Within rVV10, v(Pd)⁰ in MnPdP (manganese palladium phosphide) (space group P4/nmm) (24-atom supercell, referenced to the pure elements) (remark: doubtful: it includes the strain energy of another functional's geometry) is found to have a formation energy of 0.8 eV.
Within DFT-HSE06, v(Al)⁰ (next to 6 Al, 2 Au and 2 Pd) in Pd-Au-Al compound PdAu2Al6 (space group C2/m) (45-atom supercell, referenced to the pure elements) (remark: doubtful: it includes the strain energy of another functional's geometry) is found to have a formation energy of 2.2 eV.